Formula	Symmetry	Method	Remark	Result
CaPdCl4	I4/mcm	DFT-HSE06	-	formation energy -1.56 eV/atom
C8H24Cl2CuN4O8	P-1	HSE06+D3(BJ)	doubtful: the cells may be in different spin or electronic states, so their differences needn't come from the stated change	calculated band gap 3.63 eV